{"formula": "BiInCs₂BrCl₅", "sg": "I4mm", "xc": "HSE06", "remark": "doubtful: it includes the strain energy of another functional's geometry", "mixing energy relative to Cs₂InBiCl₆ and Cs₂InBiBr₆ in the Fm-3m structure [meV atom⁻¹]": -3.096}